SrAuO₂ [C2/m, #12], -1% uniaxial strain along [010] | HSE06 | d_max from Sr to its first coordination shell: 2.590 Å | average transverse strain: 0.229 %